Calculated properties

Si(100)-(2×1):H with one H bonded to each Si of every dimer, band of the bend of SiH bonded to three Si (10 modes per cell) at the reacting site before the step Si-H* + MoCl5 → Si-MoCl4* + HCl, 1.2 nm² cell by r2SCAN+rVV10 => lowest harmonic frequency in the band 598 cm⁻¹, highest harmonic frequency in the band 638 cm⁻¹